Calculated properties

At the GGA-PBEsol level, cubic Cu3In (Pm-3m, #221) (at the lattice parameters of Cu3Ge) shows a K_0 of 219 GPa.